Compound	Space group	Case	Functional	Result
ordered Mg0.5Cd0.5S	R3m, rhombohedral	under uniaxial strain of +0.5% in the [0001] direction	r2SCAN meta-GGA	lowest optical-branch frequency at the BZ center (negative for an imaginary mode) 60.86 cm-1; lattice thermal conductivity (κxx + κyy + κzz)/3 at 300 K 13.24 W/m·K; κph(300 K) perpendicular to the c axis 14.99 W/m·K; c-axis κ_lat at 300 K 9.722 W/m·K; isotropic average of the lattice thermal conductivity tensor at 300 K in the absence of isotopic disorder 13.78 W/m·K
SnGe4C	I-4m2, tetragonal	at a pressure of 3 GPa	GGA-PBEsol	lowest optical-branch frequency at the BZ center (negative for an imaginary mode) 39.87 cm-1